Calculated properties

When Hf8Ru3Zn (P4/mmm) is calculated with DFT (r2SCAN), the ΔHf is -0.43 eV/atom.